Simulation summary

When a neutral Zr-on-Hf antisite defect (Zr_Hf) (site 4 of 4) in Hf2N4Zr [Pm] (28-atom simulation cell) is calculated with PBE, the computed largest gap near E_F is 2.259 eV and the computed energy gap between occupied and unoccupied states is 2.259 eV.
We ran PBE0 on a neutral S vacancy (V_S) (site 2 of 2) in BLi3S3 [Pnma] (28-atom simulation cell) and found that its computed largest gap near E_F is 3.055 eV and its computed energy gap between occupied and unoccupied states is 3.055 eV.
When a neutral S-on-Se antisite defect (S_Se) (site 3 of 3) in GaIn3SSe3 [P3m1] (32-atom simulation cell) is calculated with PBE+D3, the computed largest gap near E_F is 0.575 eV and the computed energy gap between occupied and unoccupied states is 0.575 eV.
When a neutral Cd-on-Mg antisite defect (Cd_Mg) (site 1 of 3) in CdMg6O8Zn [P4/mmm] (32-atom simulation cell) is calculated with LDA, the computed largest gap near E_F is 0.898 eV and the computed energy gap between occupied and unoccupied states is 0.898 eV.
When O9Pb3Ti2Zr [Pmm2] is calculated with HSE06, the computed largest gap near E_F is 3.521 eV and the computed energy gap between occupied and unoccupied states is 3.521 eV.
When a Ta dopant on a Hf site (Ta_Hf) (site 2 of 2) in GeHf2O8Si [C2] (sublattice concentration 1/4) is calculated with PBE (remark: doubtful: it relaxed to a cell whose proportions differ from the given one's by over 8%), the computed largest gap near E_F is 3.254 eV and the computed energy gap between occupied and unoccupied states is 0.628 eV.
When rock-salt PbTe [Fm-3m] is calculated with MS2, the computed largest gap near E_F is 0.718 eV and the computed energy gap between occupied and unoccupied states is 0.718 eV. As measured, it has a band gap of 0.3 eV (approximate).
We ran PBE on F substituting for O in CaRh2O4 [Fd-3m] (12.5% F) and found that its computed largest gap near E_F is 0.289 eV and its computed energy gap between occupied and unoccupied states is 0.289 eV.
We ran mBJ on an In dopant on a Si site (In_Si) (site 2 of 2) in GeO8Si3 [Cmmm] (sublattice concentration 1/6) and found that its computed largest gap near E_F is 4.435 eV and its computed energy gap between occupied and unoccupied states is 0.000 eV.
When CSi [Imm2] (with +2.25% equibiaxial strain applied parallel to (110)) is calculated with PBE, the computed largest gap near E_F is 1.209 eV and the computed energy gap between occupied and unoccupied states is 1.209 eV. In experiments on unstrained CSi (hexagonal, P63mc), the band gap is 3.26 eV.
We ran PBEsol on a neutral N vacancy (V_N) (site 2 of 8) in GeN8Si5 [Pm] (28-atom simulation cell) and found that its computed largest gap near E_F is 1.498 eV and its computed energy gap between occupied and unoccupied states is 0.000 eV.
When a neutral Al-on-Cu antisite defect (Al_Cu) in AlCu2InO4 [P-3m1] (32-atom simulation cell) is calculated with HSE06, the computed largest gap near E_F is 1.279 eV and the computed energy gap between occupied and unoccupied states is 1.002 eV.